Relaxed structures from a DFT study of Sb on Ge's site at the 90° Shockley partial in Ge (Fd-3m)

They can include metastable forms and reference structures, such as a clean host or a free molecule. Learned potentials proposed many of the starting structures, and made any amorphous part.

The defect in the dipole's cell (Ge575Sb, net moment 1 μB), relaxed in r2SCAN:
576
Lattice="19.6666 -19.7399 -0.006 21.9507 19.7399 -0.0039 0 0 16.0607" pbc="T T T"
Ge 17.186 -13.56 0.042
Ge 24.105 -13.558 0.039
Ge 19.497 -12.738 0.034
Ge 26.371 -12.69 0.03
Ge 12.453 -10.287 0.031
Ge 19.461 -10.277 -0.007
Ge 14.792 -9.452 -0.004
Ge 10.131 -6.041 0.048
Ge 32.071 6.036 0.038
Ge 34.405 6.946 0.042
Ge 27.413 9.461 -0.002
Ge 22.745 10.285 -0.006
Ge 29.754 10.289 0.029
Ge 15.839 12.7 0.028
Ge 22.713 12.747 0.034
Ge 18.107 13.568 0.035
Ge 25.024 13.569 0.045
Ge 21.938 -16.855 0.094
Ge 17.289 -16.021 0.081
Ge 7.8 -6.946 0.052
Ge 10.12 -3.518 0.07
Ge 33.17 -3.008 0.088
Ge 5.278 -2.868 0.111
Ge 36.934 2.874 0.09
Ge 9.039 3.03 0.116
Ge 32.08 3.507 0.055
Ge 4.54 3.729 0.098
Ge 18.01 16.021 0.086
Ge 24.923 16.03 0.088
Ge 20.279 16.865 0.092
Ge 39.639 -0.413 0.174
Ge 2.59 0.424 0.192
Ge 37.284 0.415 0.226
Ge 4.944 -0.408 0.263
Ge 32.68 -0.622 0.417
Ge 9.488 0.652 0.546
Ge 11.862 0.669 1.493
Ge 30.333 -0.643 1.56
Ge 16.441 -0.415 1.77
Ge 18.799 0.414 1.838
Ge 25.675 0.438 1.841
Ge 29.776 -10.225 1.941
Ge 32.091 -7.099 1.943
Ge 25.223 -6.991 1.949
Ge 20.658 -6.165 1.949
Ge 27.524 -6.188 1.928
Ge 20.763 -3.704 1.911
Ge 27.581 -3.75 1.899
Ge 13.727 -3.629 1.9
Ge 29.89 -3.032 1.882
Ge 16.129 -2.864 1.896
Ge 23.092 -2.861 1.908
Ge 23.34 -0.405 1.867
Ge 19.095 2.866 1.895
Ge 26.052 2.883 1.913
Ge 12.306 3.05 1.865
Ge 21.426 3.71 1.909
Ge 28.452 3.668 1.933
Ge 14.619 3.755 1.88
Ge 14.678 6.195 1.922
Ge 21.541 6.172 1.947
Ge 16.979 6.998 1.944
Ge 10.121 7.101 1.94
Ge 12.435 10.229 1.948
Ge 20.664 -13.562 2.048
Ge 15.994 -12.748 2.043
Ge 22.956 -12.732 2.04
Ge 15.969 -10.274 2.008
Ge 22.916 -10.277 1.996
Ge 18.298 -9.456 1.996
Ge 11.288 -9.423 2.039
Ge 25.206 -9.435 1.986
Ge 18.329 -6.991 1.955
Ge 11.303 -6.913 2.043
Ge 34.358 -6.24 2.032
Ge 13.662 -6.115 1.958
Ge 28.534 6.145 1.973
Ge 7.85 6.257 2.049
Ge 30.903 6.918 2.036
Ge 23.87 7 1.959
Ge 17.001 9.443 1.983
Ge 30.92 9.429 2.037
Ge 23.907 9.465 1.997
Ge 19.292 10.286 1.995
Ge 26.237 10.283 2.011
Ge 19.255 12.741 2.037
Ge 26.214 12.756 2.047
Ge 21.548 13.571 2.047
Ge 18.482 -16.848 2.097
Ge 20.773 -16.018 2.093
Ge 13.669 -13.591 2.058
Ge 6.589 -6.145 2.065
Ge 34.298 -3.807 2.086
Ge 6.51 -3.67 2.104
Ge 36.524 -2.885 2.094
Ge 8.828 -2.768 2.117
Ge 33.377 2.767 2.095
Ge 5.689 2.896 2.116
Ge 35.697 3.674 2.084
Ge 7.91 3.826 2.111
Ge 21.443 16.028 2.092
Ge 23.733 16.859 2.103
Ge 1.478 -0.417 2.192
Ge 36.149 -0.435 2.244
Ge 40.748 0.428 2.175
Ge 6.056 0.445 2.293
Ge 33.751 0.314 2.39
Ge 8.434 -0.324 2.482
Ge 12.926 -0.311 3.577
Ge 29.248 0.325 3.621
Ge 26.853 -0.413 3.785
Ge 15.323 0.425 3.752
Ge 28.63 -7.026 3.938
Ge 30.945 -6.323 3.934
Ge 30.949 -3.922 3.905
Ge 17.275 -3.7 3.912
Ge 24.211 -3.69 3.915
Ge 19.633 -2.875 3.915
Ge 26.527 -2.861 3.895
Ge 12.558 -2.761 3.899
Ge 19.902 -0.419 3.861
Ge 22.244 0.433 3.877
Ge 29.638 2.775 3.91
Ge 15.667 2.871 3.88
Ge 22.552 2.886 3.918
Ge 17.985 3.696 3.906
Ge 24.911 3.716 3.926
Ge 11.257 3.933 3.898
Ge 18.091 6.155 3.946
Ge 11.262 6.335 3.935
Ge 13.578 7.034 3.936
Ge 19.497 -12.737 4.049
Ge 26.373 -12.688 4.045
Ge 12.454 -10.283 4.046
Ge 19.462 -10.275 4.008
Ge 26.339 -10.255 3.997
Ge 14.793 -9.45 4.011
Ge 21.773 -9.447 3.999
Ge 28.629 -9.444 3.951
Ge 14.822 -6.965 3.971
Ge 21.802 -6.987 3.96
Ge 17.175 -6.166 3.958
Ge 24.111 -6.148 3.951
Ge 25.023 6.181 3.965
Ge 20.401 6.996 3.959
Ge 27.375 6.987 3.983
Ge 13.581 9.452 3.957
Ge 20.435 9.456 3.997
Ge 27.411 9.467 4.018
Ge 15.87 10.267 3.994
Ge 22.745 10.285 4.009
Ge 29.753 10.292 4.044
Ge 15.838 12.701 4.038
Ge 22.714 12.746 4.048
Ge 18.106 13.569 4.049
Ge 21.941 -16.854 4.108
Ge 17.29 -16.02 4.095
Ge 17.186 -13.559 4.056
Ge 24.107 -13.557 4.054
Ge 7.8 -6.944 4.068
Ge 10.131 -6.04 4.063
Ge 10.12 -3.518 4.086
Ge 33.169 -3.015 4.108
Ge 5.28 -2.869 4.125
Ge 36.933 2.876 4.103
Ge 9.039 3.03 4.131
Ge 32.086 3.524 4.067
Ge 4.542 3.73 4.112
Ge 32.076 6.047 4.054
Ge 34.408 6.952 4.056
Ge 25.025 13.569 4.059
Ge 18.007 16.022 4.097
Ge 24.925 16.029 4.101
Ge 20.277 16.866 4.105
Ge 39.627 -0.413 4.182
Ge 2.598 0.426 4.202
Ge 37.266 0.415 4.23
Ge 4.949 -0.408 4.275
Ge 32.711 -0.633 4.499
Ge 9.487 0.652 4.562
Ge 30.352 -0.648 5.535
Ge 11.86 0.669 5.509
Ge 16.435 -0.414 5.789
Ge 25.749 0.426 5.818
Ge 27.529 -6.18 5.94
Ge 20.771 -3.7 5.925
Ge 27.591 -3.74 5.906
Ge 13.726 -3.629 5.916
Ge 29.905 -3.032 5.889
Ge 16.127 -2.864 5.913
Ge 23.103 -2.856 5.919
Ge 23.389 -0.403 5.865
Ge 18.791 0.416 5.86
Ge 19.092 2.868 5.913
Ge 26.07 2.876 5.921
Ge 12.306 3.05 5.881
Ge 28.474 3.643 5.926
Ge 21.424 3.713 5.928
Ge 14.618 3.755 5.897
Ge 14.678 6.194 5.939
Ge 15.972 -10.271 6.023
Ge 22.919 -10.274 6.011
Ge 29.777 -10.223 5.956
Ge 18.301 -9.453 6.011
Ge 25.209 -9.431 6
Ge 32.089 -7.087 5.952
Ge 18.333 -6.988 5.97
Ge 25.229 -6.986 5.962
Ge 20.663 -6.162 5.963
Ge 34.362 -6.245 6.045
Ge 13.661 -6.114 5.974
Ge 28.543 6.128 5.979
Ge 21.539 6.174 5.964
Ge 16.979 6.997 5.958
Ge 23.868 7.003 5.976
Ge 10.121 7.102 5.955
Ge 17.002 9.442 5.995
Ge 23.906 9.467 6.014
Ge 12.434 10.238 5.961
Ge 19.292 10.285 6.008
Ge 26.234 10.288 6.028
Ge 19.257 12.74 6.049
Ge 18.486 -16.846 6.108
Ge 20.776 -16.016 6.106
Ge 13.673 -13.584 6.072
Ge 20.666 -13.559 6.062
Ge 15.998 -12.743 6.058
Ge 22.958 -12.729 6.054
Ge 11.289 -9.421 6.055
Ge 11.303 -6.912 6.058
Ge 6.588 -6.144 6.081
Ge 34.306 -3.814 6.1
Ge 6.51 -3.669 6.12
Ge 36.529 -2.886 6.11
Ge 8.828 -2.767 6.133
Ge 33.385 2.778 6.107
Ge 5.689 2.897 6.131
Ge 35.705 3.681 6.098
Ge 7.91 3.827 6.127
Ge 7.851 6.258 6.064
Ge 30.904 6.922 6.05
Ge 30.92 9.432 6.052
Ge 26.213 12.759 6.063
Ge 21.549 13.571 6.06
Ge 21.445 16.027 6.103
Ge 23.735 16.858 6.115
Ge 1.486 -0.417 6.197
Ge 40.761 0.432 6.173
Ge 36.174 -0.432 6.267
Ge 6.055 0.446 6.308
Ge 33.79 0.334 6.432
Ge 8.433 -0.324 6.498
Ge 12.922 -0.311 7.593
Ge 29.295 0.318 7.632
Ge 26.889 -0.412 7.794
Ge 15.317 0.426 7.769
Ge 30.949 -6.316 7.949
Ge 30.959 -3.914 7.919
Ge 17.279 -3.698 7.926
Ge 24.221 -3.685 7.927
Ge 19.638 -2.873 7.928
Ge 26.54 -2.857 7.906
Ge 12.556 -2.761 7.915
Ge 19.921 -0.418 7.869
Ge 22.274 0.43 7.876
Ge 29.652 2.774 7.921
Ge 15.665 2.871 7.896
Ge 22.561 2.884 7.929
Ge 17.982 3.699 7.922
Ge 24.921 3.71 7.933
Ge 11.257 3.934 7.914
Ge 19.466 -10.271 8.023
Ge 26.341 -10.252 8.012
Ge 14.796 -9.447 8.026
Ge 21.777 -9.444 8.013
Ge 28.631 -9.44 7.966
Ge 14.824 -6.963 7.986
Ge 21.806 -6.983 7.975
Ge 28.634 -7.02 7.951
Ge 17.177 -6.164 7.972
Ge 24.117 -6.143 7.965
Ge 18.089 6.158 7.963
Ge 25.027 6.177 7.977
Ge 11.262 6.336 7.951
Ge 13.577 7.037 7.95
Ge 20.399 6.998 7.975
Ge 27.38 6.98 7.988
Ge 13.58 9.457 7.97
Ge 20.434 9.457 8.013
Ge 27.412 9.463 8.028
Ge 15.872 10.261 8.007
Ge 22.744 10.287 8.025
Ge 15.844 12.693 8.049
Ge 21.94 -16.854 8.123
Ge 17.298 -16.014 8.109
Ge 17.192 -13.554 8.071
Ge 24.107 -13.556 8.069
Ge 19.502 -12.733 8.063
Ge 26.373 -12.686 8.06
Ge 12.456 -10.28 8.06
Ge 7.799 -6.944 8.083
Ge 10.131 -6.041 8.079
Ge 10.119 -3.518 8.102
Ge 33.186 -3.019 8.121
Ge 5.279 -2.868 8.14
Ge 36.945 2.883 8.115
Ge 9.038 3.03 8.147
Ge 32.094 3.533 8.078
Ge 4.542 3.731 8.128
Ge 32.08 6.054 8.067
Ge 34.413 6.957 8.072
Ge 29.753 10.292 8.06
Ge 22.713 12.748 8.064
Ge 18.11 13.565 8.062
Ge 25.024 13.571 8.076
Ge 18.016 16.017 8.108
Ge 24.923 16.031 8.117
Ge 20.285 16.864 8.117
Ge 39.665 -0.411 8.184
Ge 2.593 0.425 8.216
Ge 37.326 0.427 8.225
Ge 4.945 -0.407 8.29
Ge 32.757 -0.633 8.516
Ge 9.485 0.653 8.578
Ge 11.858 0.669 9.525
Ge 30.4 -0.644 9.561
Ge 16.44 -0.414 9.8
Ge 25.765 0.425 9.826
Ge 20.774 -3.698 9.938
Ge 27.598 -3.737 9.919
Ge 13.727 -3.629 9.931
Ge 29.912 -3.021 9.903
Ge 16.129 -2.863 9.927
Ge 23.107 -2.855 9.93
Ge 23.4 -0.403 9.876
Ge 18.799 0.415 9.866
Ge 19.095 2.867 9.925
Ge 26.075 2.876 9.933
Ge 12.305 3.05 9.896
Ge 21.427 3.711 9.938
Ge 28.476 3.651 9.93
Ge 14.617 3.756 9.912
Ge 15.975 -10.267 10.038
Ge 22.92 -10.272 10.026
Ge 29.777 -10.221 9.971
Ge 18.304 -9.45 10.026
Ge 25.211 -9.429 10.015
Ge 32.09 -7.085 9.967
Ge 18.335 -6.986 9.985
Ge 25.232 -6.983 9.977
Ge 20.665 -6.16 9.977
Ge 27.534 -6.177 9.955
Ge 13.662 -6.114 9.989
Ge 28.544 6.133 9.99
Ge 14.677 6.195 9.953
Ge 21.54 6.173 9.977
Ge 16.978 6.999 9.975
Ge 23.871 7 9.988
Ge 10.121 7.104 9.97
Ge 17.001 9.444 10.014
Ge 23.907 9.465 10.028
Ge 12.434 10.239 9.976
Ge 19.292 10.286 10.025
Ge 26.236 10.283 10.041
Ge 18.486 -16.846 10.126
Ge 20.776 -16.015 10.122
Ge 13.681 -13.576 10.087
Ge 20.667 -13.559 10.078
Ge 16.005 -12.738 10.073
Ge 22.959 -12.728 10.07
Ge 11.29 -9.421 10.07
Ge 11.303 -6.911 10.074
Ge 34.368 -6.259 10.056
Ge 6.588 -6.145 10.096
Ge 34.321 -3.833 10.104
Ge 6.508 -3.669 10.135
Ge 36.541 -2.892 10.119
Ge 8.826 -2.767 10.148
Ge 33.404 2.795 10.111
Ge 5.688 2.897 10.147
Ge 35.719 3.693 10.111
Ge 7.91 3.827 10.142
Ge 7.851 6.259 10.079
Ge 30.907 6.922 10.065
Ge 30.921 9.432 10.068
Ge 19.256 12.741 10.066
Ge 26.213 12.756 10.078
Ge 21.549 13.572 10.077
Ge 21.445 16.028 10.12
Ge 23.735 16.86 10.132
Ge 1.486 -0.415 10.217
Ge 36.249 -0.432 10.247
Ge 40.761 0.432 10.196
Ge 6.051 0.445 10.324
Ge 33.909 0.369 10.377
Ge 8.43 -0.324 10.514
Ge 12.924 -0.311 11.607
Ge 29.268 0.353 11.602
Ge 26.877 -0.417 11.82
Ge 15.321 0.425 11.781
Ge 30.972 -3.901 11.929
Ge 17.279 -3.699 11.94
Ge 24.217 -3.686 11.942
Ge 19.638 -2.873 11.94
Ge 26.537 -2.862 11.918
Ge 12.557 -2.761 11.929
Ge 19.918 -0.419 11.879
Ge 22.269 0.429 11.883
Ge 29.647 2.797 11.932
Ge 15.667 2.871 11.91
Ge 22.56 2.884 11.941
Ge 17.985 3.698 11.936
Ge 24.92 3.71 11.944
Ge 11.256 3.934 11.929
Ge 19.465 -10.273 12.039
Ge 26.342 -10.25 12.027
Ge 14.795 -9.448 12.041
Ge 21.775 -9.445 12.028
Ge 28.632 -9.435 11.982
Ge 14.824 -6.964 12.001
Ge 21.805 -6.984 11.989
Ge 28.635 -7.014 11.968
Ge 30.953 -6.309 11.966
Ge 17.177 -6.165 11.987
Ge 24.115 -6.145 11.98
Ge 18.09 6.157 11.977
Ge 25.027 6.177 11.991
Ge 11.262 6.336 11.966
Ge 13.577 7.037 11.965
Ge 20.401 6.996 11.989
Ge 27.381 6.976 12.004
Ge 13.58 9.456 11.984
Ge 20.434 9.457 12.028
Ge 27.413 9.46 12.044
Ge 15.871 10.266 12.027
Ge 22.745 10.285 12.04
Ge 21.939 -16.853 12.139
Ge 17.295 -16.017 12.126
Ge 17.19 -13.556 12.087
Ge 24.108 -13.555 12.084
Ge 19.501 -12.734 12.079
Ge 26.374 -12.685 12.075
Ge 12.456 -10.282 12.076
Ge 7.799 -6.945 12.098
Ge 10.131 -6.041 12.094
Ge 10.119 -3.518 12.116
Ge 33.214 -3.032 12.123
Ge 36.94 2.88 12.133
Ge 32.099 3.523 12.091
Ge 4.542 3.731 12.144
Ge 32.082 6.047 12.081
Ge 34.414 6.954 12.087
Ge 29.753 10.29 12.075
Ge 15.84 12.699 12.073
Ge 22.713 12.747 12.08
Ge 18.108 13.567 12.08
Ge 25.024 13.57 12.091
Ge 18.014 16.018 12.129
Ge 24.922 16.03 12.133
Ge 20.282 16.865 12.135
Ge 5.278 -2.868 12.156
Ge 39.656 -0.411 12.209
Ge 2.591 0.425 12.236
Ge 9.038 3.03 12.161
Ge 4.944 -0.407 12.308
Ge 37.312 0.422 12.255
Ge 32.923 -0.624 12.407
Ge 9.486 0.652 12.593
Ge 11.86 0.668 13.539
Sb 30.443 -0.561 13.751
Ge 16.441 -0.415 13.814
Ge 25.734 0.43 13.838
Ge 27.56 -3.748 13.945
Ge 13.727 -3.63 13.945
Ge 29.891 -3.12 13.945
Ge 16.129 -2.864 13.941
Ge 23.102 -2.858 13.946
Ge 23.379 -0.405 13.887
Ge 18.799 0.414 13.88
Ge 19.095 2.866 13.94
Ge 26.064 2.878 13.949
Ge 12.306 3.05 13.911
Ge 14.618 3.755 13.926
Ge 22.916 -10.277 14.042
Ge 29.777 -10.222 13.986
Ge 18.301 -9.454 14.041
Ge 25.206 -9.435 14.031
Ge 32.09 -7.087 13.983
Ge 18.332 -6.989 14
Ge 25.221 -6.991 13.994
Ge 20.662 -6.163 13.992
Ge 27.521 -6.188 13.975
Ge 13.662 -6.115 14.004
Ge 20.77 -3.701 13.953
Ge 28.466 3.643 13.953
Ge 21.427 3.71 13.952
Ge 28.543 6.128 14.009
Ge 14.678 6.194 13.968
Ge 21.541 6.172 13.992
Ge 16.979 6.998 13.99
Ge 23.871 7 14.003
Ge 10.121 7.103 13.985
Ge 17.001 9.443 14.03
Ge 23.907 9.465 14.043
Ge 12.434 10.238 13.99
Ge 19.292 10.286 14.041
Ge 18.483 -16.848 14.143
Ge 20.773 -16.018 14.139
Ge 13.673 -13.588 14.104
Ge 20.664 -13.561 14.094
Ge 15.998 -12.745 14.089
Ge 22.956 -12.731 14.085
Ge 15.971 -10.272 14.053
Ge 11.289 -9.424 14.085
Ge 11.303 -6.913 14.089
Ge 34.362 -6.245 14.081
Ge 6.588 -6.145 14.111
Ge 34.311 -3.815 14.14
Ge 36.536 -2.887 14.14
Ge 33.384 2.77 14.134
Ge 35.702 3.677 14.13
Ge 7.851 6.258 14.095
Ge 30.906 6.915 14.08
Ge 30.92 9.428 14.082
Ge 26.236 10.283 14.055
Ge 19.255 12.741 14.083
Ge 26.213 12.756 14.093
Ge 21.548 13.572 14.093
Ge 21.443 16.028 14.138
Ge 23.733 16.859 14.148
Ge 6.509 -3.669 14.15
Ge 8.827 -2.767 14.163
Ge 1.479 -0.416 14.237
Ge 40.751 0.429 14.221
Ge 5.689 2.897 14.162
Ge 7.91 3.827 14.157
Ge 36.21 -0.433 14.28
Ge 6.052 0.445 14.34
Ge 33.846 0.332 14.439
Ge 8.431 -0.324 14.529
Ge 12.926 -0.311 15.622
Ge 15.323 0.425 15.796
Ge 12.558 -2.761 15.944
Ge 19.914 -0.42 15.895
Ge 26.737 -0.418 15.878
Ge 22.263 0.429 15.903
Ge 29.06 0.385 15.852
Ge 15.667 2.871 15.925
Ge 11.257 3.934 15.943
Ge 26.337 -10.256 16.043
Ge 21.771 -9.449 16.044
Ge 28.627 -9.446 15.997
Ge 14.822 -6.966 16.016
Ge 21.798 -6.99 16.006
Ge 28.626 -7.028 15.985
Ge 30.946 -6.342 15.989
Ge 17.175 -6.167 16.002
Ge 24.106 -6.152 15.998
Ge 30.959 -3.946 15.981
Ge 17.277 -3.7 15.956
Ge 24.199 -3.695 15.963
Ge 19.636 -2.875 15.957
Ge 26.512 -2.872 15.954
Ge 29.606 2.807 15.982
Ge 22.557 2.883 15.958
Ge 17.985 3.697 15.951
Ge 24.916 3.712 15.963
Ge 18.091 6.156 15.992
Ge 25.026 6.178 16.006
Ge 11.262 6.336 15.98
Ge 13.577 7.036 15.98
Ge 20.401 6.996 16.004
Ge 27.38 6.978 16.021
Ge 13.58 9.455 15.999
Ge 20.434 9.456 16.043
Ge 15.87 10.266 16.042
